Within HSE, Ba$_{5}$Cu$_{2}$S$_{6}$ [Pbam] is found to have a theoretical band gap of 2.0 eV. Rb2SrCd2O4 [C2/m] was studied in HSE, where its theoretical band gap equals 2.7 eV. Within HSE, Mn$_{2}$HfTaO$_{8}$ [Cmmm] is found to have a theoretical band gap of 0.0 eV. Within r²SCAN, Zr$_{3}$Nb$_{3}$Ru$_{10}$B$_{4}$ [Amm2] is found to have a theoretical band gap of 0.0 eV. Within HSE, La(SO$_{4}$)Br [C2/m] is found to have a theoretical band gap of 4.8 eV. Tl$_{3}$NpSb$_{2}$Se$_{6}$ [C2/m] was studied in r2SCAN+rVV10, where its theoretical band gap equals 0.4 eV. Within r²SCAN, SrAuCd [Pnma] is found to have a theoretical band gap of 0.0 eV. Within r²SCAN, PdCu$_{2}$Ga$_{2}$ [C2/m] is found to have a theoretical band gap of 0.0 eV. CsNaMoBr$_{6}$ [P312] was studied in HSE, where its theoretical band gap equals 1.2 eV. Within HSE, Cs$_{2}$LiAl$_{3}$F$_{12}$ [R$\bar{3}$m] is found to have a theoretical band gap of 9.6 eV. YZrGa4 [I-4m2] was studied in r²SCAN, where its theoretical band gap equals 0.0 eV. LaPdSb [P6$_{3}$mc] was studied in HSE, where its theoretical band gap equals 0.0 eV. C11H16N4O2S [P-1] was studied in HSE, where its theoretical band gap equals 4.1 eV. Within r²SCAN, LiPt$_{2}$CdGa$_{2}$ [P$\bar{3}$m1] is found to have a theoretical band gap of 0.0 eV. Within HSE, Ge2P2S6 [P21/c] is found to have a theoretical band gap of 2.8 eV. BaPtV$_{2}$O$_{8}$ [P$\bar{3}$] was studied in HSE, where its theoretical band gap equals 3.6 eV. Within HSE, NiScInTe3 [Cmcm] is found to have a theoretical band gap of 0.0 eV. Ce$_{2}$NCl$_{2}$F [Ibam] was studied in HSE, where its theoretical band gap equals 3.1 eV. Within r²SCAN, RhTa$_{3}$S$_{6}$ [P6$_{3}$22] is found to have a theoretical band gap of 0.0 eV. Within HSE, Mg$_{3}$ZnO$_{4}$ [R$\bar{3}$m] is found to have a theoretical band gap of 5.2 eV. La$_{5}$O$_{4}$(TeO$_{3}$)$_{2}$Br$_{3}$ [C2/m] was studied in HSE, where its theoretical band gap equals 4.7 eV. alpha-Na$_{2}$PtO$_{3}$ was studied in HSE, where its theoretical band gap equals 3.2 eV. Within r²SCAN, Pm$_{4}$N$_{2}$S$_{3}$ [C2/m] (remark: 4f levels left out) is found to have a theoretical band gap of 1.5 eV. Ba$_{2}$Mg$_{3}$AgSn$_{4}$ [P$\bar{4}$m2] was studied in r²SCAN, where its theoretical band gap equals 0.0 eV.